α-Al2O3 (R-3c), defect pair of Ca at the Al position and Zr at the Al position, charge +1, spin 1/2, about C1 symmetry, nucleus: Al with 6 O at 1.79 to 2.19 Å, 2.19 Å from the atom with the most spin
functional: HSE
remark: the isotropic part lacks core polarization
smallest-magnitude principal value of the ²⁷Al hyperfine tensor: -21.7 MHz
principal ²⁷Al hyperfine coupling of second-largest magnitude: -22.8 MHz
principal ²⁷Al hyperfine coupling of largest magnitude: -23.4 MHz

wurtzite AlN, defect pair of Sc at the Al position and Y at the Al position, charge -1, spin 1/2, about C1 symmetry, nucleus: Al with 4 N at 1.85 to 1.90 Å, 3.16 Å from the atom with the most spin
functional: HSE
remark: the isotropic part lacks core polarization
smallest-magnitude principal value of the ²⁷Al hyperfine tensor: 23.7 MHz
principal ²⁷Al hyperfine coupling of second-largest magnitude: 23.9 MHz
principal ²⁷Al hyperfine coupling of largest magnitude: 26.6 MHz